First-principles data

Task: estimate the HSE06 result for a ruthenium-on-iron substitution (next to 2 Se and 4 Te) in ordered FeTe$_{1.5}$Se$_{0.5}$ (space group Pm) (1 in 8).
Answer: calculated widest gap near the Fermi level 1.241 eV and calculated gap between filled and empty levels 1.241 eV